First-principles data

Within harmonic transition-state theory on rev-vdW-DF2, CCO* dissociation to C2* + O* at the (10$\bar{1}$5) surface of ruthenium (remark: this method missed its lab check on barriers) is found to have a log₁₀ of the forward rate constant k$_{f}$ (s⁻¹) at 200 °C of 1.3, a log₁₀ of the forward rate constant k$_{f}$ (s⁻¹) at 300 °C of 3.4, a log₁₀ of the forward rate constant k$_{f}$ (s⁻¹) at 400 °C of 4.9 and a base-10 logarithm of the per-site reverse rate constant in s⁻¹ at 300 °C and unit coverages of -5.3. Mo(CH$_{2}$CHCH$_{2}$)(CO)* dissociation into Mo(CO)* and CH$_{2}$CHCH$_{2}$* on Mo(111) was studied in harmonic transition-state theory on optB88-vdW//rev-vdW-DF2 (remark: the same calculation in rev-vdW-DF2 missed its lab check on barriers; the saddle has no imaginary mode on a rigid slab; DFT didn't follow the whole path), where its log₁₀ of the forward rate constant k$_{f}$ (s⁻¹) at 200 °C equals 6.6, its log₁₀ of the forward rate constant k$_{f}$ (s⁻¹) at 300 °C equals 7.7, its log₁₀ of the forward rate constant k$_{f}$ (s⁻¹) at 400 °C equals 8.5 and its base-10 logarithm of the per-site reverse rate constant in s⁻¹ at 300 °C and unit coverages equals 10.0. Within harmonic transition-state theory on rev-vdW-DF2, the reaction Zn(C2H5)(acac)* → Zn(acac)* + C2H5* on Ir(111) (acac: acetylacetonate) (remark: this method missed its lab check on barriers) is found to have a log₁₀ of the forward rate constant k$_{f}$ (s⁻¹) at 200 °C of 12.6, a log₁₀ of the forward rate constant k$_{f}$ (s⁻¹) at 300 °C of 12.8, a log₁₀ of the forward rate constant k$_{f}$ (s⁻¹) at 400 °C of 12.9, a base-10 logarithm of the per-site reverse rate constant in s⁻¹ at 300 °C and unit coverages of 10.1 and a log10 of the fraction of gas-phase collisions with the surface that lead to reaction at 300 °C of 0.0. the reaction CH3C* → CH2C* + H* on Si-terminated C49-TiSi2(021) (axes a < c < b) was studied in harmonic transition-state theory on rev-vdW-DF2 (remark: this method missed its lab check on barriers), where its log₁₀ of the forward rate constant k$_{f}$ (s⁻¹) at 200 °C equals 2.1, its log₁₀ of the forward rate constant k$_{f}$ (s⁻¹) at 300 °C equals 3.8, its log₁₀ of the forward rate constant k$_{f}$ (s⁻¹) at 400 °C equals 5.0 and its base-10 logarithm of the per-site reverse rate constant in s⁻¹ at 300 °C and unit coverages equals 6.7. Within harmonic transition-state theory on optB88-vdW//rev-vdW-DF2, the elementary step O$_{2}$* → 2O* on Rh(111) in the presence of 1.9 acac* per nm² (1.57 nm² cell, acac: acetylacetonate) (remark: the same calculation in rev-vdW-DF2 missed its lab check on clean surfaces' barriers) is found to have a log₁₀ of the forward rate constant k$_{f}$ (s⁻¹) at 200 °C of 12.4, a log₁₀ of the forward rate constant k$_{f}$ (s⁻¹) at 300 °C of 12.5, a log₁₀ of the forward rate constant k$_{f}$ (s⁻¹) at 400 °C of 12.6 and a base-10 logarithm of the per-site reverse rate constant in s⁻¹ at 300 °C and unit coverages of -8.9. dissociation of adsorbed AlBr$_{2}$I into AlBr$_{2}$* and I* on Al-terminated Al$_{3}$Ta(110) was studied in harmonic transition-state theory on RPBE//rev-vdW-DF2, where its log₁₀ of the forward rate constant k$_{f}$ (s⁻¹) at 200 °C equals 9.6, its log₁₀ of the forward rate constant k$_{f}$ (s⁻¹) at 300 °C equals 10.1, its log₁₀ of the forward rate constant k$_{f}$ (s⁻¹) at 400 °C equals 10.4, its base-10 logarithm of the per-site reverse rate constant in s⁻¹ at 300 °C and unit coverages equals 11.1 and its log10 of the fraction of gas-phase collisions with the surface that lead to reaction at 300 °C equals 0.0. Within harmonic transition-state theory on rev-vdW-DF2, the reaction Ni(CO)3* → Ni(CO)2* + CO* on Al/Ni-terminated NiAl(110) precovered with 5.3 Al(CH3) per nm² (supercell area of 0.94 nm²) (remark: this method missed its lab check on clean surfaces' barriers; the barrier may be too low, as DFT didn't follow the whole path) is found to have a log₁₀ of the forward rate constant k$_{f}$ (s⁻¹) at 200 °C of 9.9, a log₁₀ of the forward rate constant k$_{f}$ (s⁻¹) at 300 °C of 10.5, a log₁₀ of the forward rate constant k$_{f}$ (s⁻¹) at 400 °C of 10.9 and a base-10 logarithm of the per-site reverse rate constant in s⁻¹ at 300 °C and unit coverages of 3.1. SiHCl$_{2}$(ads) → SiCl$_{2}$(ads) + H(ads) on tetragonal MoSi$_{2}$(110) (Mo/Si termination) was studied in harmonic transition-state theory on RPBE//rev-vdW-DF2, where its log₁₀ of the forward rate constant k$_{f}$ (s⁻¹) at 200 °C equals 13.0, its log₁₀ of the forward rate constant k$_{f}$ (s⁻¹) at 300 °C equals 13.1, its log₁₀ of the forward rate constant k$_{f}$ (s⁻¹) at 400 °C equals 13.1 and its base-10 logarithm of the per-site reverse rate constant in s⁻¹ at 300 °C and unit coverages equals 11.0. CHC(O)CHO* dissociation to CHC(O)CO* + H* at the (111) surface of copper was studied in harmonic transition-state theory on optB88-vdW//rev-vdW-DF2 (remark: the same calculation in rev-vdW-DF2 missed its lab check on barriers), where its log₁₀ of the forward rate constant k$_{f}$ (s⁻¹) at 200 °C equals 2.9, its log₁₀ of the forward rate constant k$_{f}$ (s⁻¹) at 300 °C equals 4.8, its log₁₀ of the forward rate constant k$_{f}$ (s⁻¹) at 400 °C equals 6.0 and its base-10 logarithm of the per-site reverse rate constant in s⁻¹ at 300 °C and unit coverages equals 9.0.